{"compound": "OCH3-terminated α-cristobalite SiO2(101) (4.9 OCH3/nm²)", "system": "aniline adsorbed, surface cell area 1.63 nm², p = 10 Pa", "method": "transition-state theory on ωB97M-V//r²SCAN+rVV10", "remark": "not checked against measurements", "common logarithm of the fraction of sites occupied by the intact molecule at equilibrium at 250 °C, disregarding reactions": -7.4}
{"compound": "hydrogenated a-SiCN containing 21 atom % H (Si46N32C26H28 supercell)", "system": "reaction Si-C + H2O → Si-OH + H-C of one molecule with one Si-C bond, product of attack on Si bonded to 2 N and 2 C, at one 1.92 Å bond chosen for a low-energy TS, the leaving C linked to 1 H and 3 Si with angles of 84°, 111° and 113° to that bond", "method": "r²SCAN+rVV10", "remark": "the glass is a bond-switching model", "Si(attacked)–C(leaving) distance [Å]": 3.30, "distance between the attacked Si and the O of the molecule [Å]": 1.62, "distance between the attacking molecule's oxygen and the transferring hydrogen [Å]": 2.18, "internuclear distance r from the migrating H to the leaving-group C [Å]": 1.08}
{"compound": "the gas-phase reaction TiCpH(NMe2)2 → TiCp(NMe2) + HNMe2", "method": "ωB97M-V//PBE0-D3(BJ)", "remark": "not checked against measurements; unsure, as CCSD(T) disagrees", "enthalpy change of the reaction at 298 K [kJ mol⁻¹]": 173.9, "Gibbs free energy of reaction at 298 K and 1 bar [kJ mol⁻¹]": 114, "Gibbs free energy of reaction at 500 K and 1 bar [kJ mol⁻¹]": 74, "Gibbs free energy of reaction at 700 K and 1 bar [kJ mol⁻¹]": 35}
{"compound": "beta-gallia", "system": "interstitial F atom", "method": "DD-RSH-CAM", "remark": "a lower state may be missing; this method missed its lab check", "lowest stable charge state [e]": -1}